Task: estimate the PW91 result for CdZnTe2 in P3m1.
Answer: C33 71.43 GPa, C44 12.92 GPa, Poisson's ratio (Voigt–Reuss–Hill average) 0.332, isotropic aggregate V_P 3.263 km/s, v_t (polycrystal) 1.635 km/s and elastic Debye temperature θ_D 169.4 K

Task: estimate the DFT-PBE result for TaNbN2 in Pmm2.
Answer: volume 11.0 Å³ per atom

Task: estimate the SevenNet-l3i5 (machine-learned potential) result for monoclinic NiMnV2O7 in C2 (remark: without LO-TO splitting).
Answer: maximum zone-center phonon frequency (no LO-TO splitting) 842 cm⁻¹

Task: estimate the DFT-PBEsol result for cubic HfWC2 in Fd-3m.
Answer: mean density of states in a window of roughly ±0.4 eV centred on E_F 0.331 states/eV per atom

Q: What does DFT-PBE give for cubic Al2Mo in Fm-3m (remark: doubtful)?
A: The magnetization M is 0.38 μB/atom.

Q: What does DFT-r2SCAN give for monoclinic GeSb2S2Te2 in Cm (0.5 GPa)?
A: The volume is 29.9 Å³ per atom.

Task: estimate the PBE+D3(BJ) result for tetragonal hafnium silicon telluride in P4/nmm.
Answer: crystal density 8.914 g/cc, average distance from each atom to its closest neighbor 2.746 angstrom, cell parameter a 3.648 angstrom, c-axis lattice parameter 9.357 angstrom and mean bond length between the Hf site and its 8 nearest neighbours 2.829 angstrom
In the lab, it shows a density of 8.47 g/cm³ (calculated from lattice parameters) and a = 3.67, c = 9.73 Å.

Task: estimate the PBE+D3(BJ) result for cubic Bi3GaBr3 in Pm-3m.
Answer: mean density of states in a window of roughly ±0.2 eV centred on E_F 0.448 states/eV per atom

Q: What does LAK give for monoclinic In2AuSb3 in Cm (ordered Cm structure) (remark: doubtful: it includes the strain energy of another functional's geometry)?
A: The energy relative to the ordered Imm2 structure is -5.660 meV atom⁻¹.

Task: estimate the DFT (LDA) result for orthorhombic In2Ga2SeTe3 in Fmm2 ((001) in-plane biaxial strain of -2.25%, no out-of-plane cell relaxation).
Answer: average distance from each atom to its closest neighbor 2.684 angstrom, minimum first-shell distance around Ga 2.426 angstrom and longest Ga–neighbour distance in the first coordination sphere 2.630 angstrom

Q: What does r2SCAN+D3(BJ) give for triclinic SnSeS in P1 (+1% biaxial strain parallel to (001))?
A: The harmonic average of the effective mass of holes over crystal directions is 0.635 mₑ.

Task: estimate the DFT-PBE result for Hf2CoPt3Si4 in P-4m2 (+4.5% biaxial strain in the (001) plane).
Answer: magnetization M 0.10 μB/atom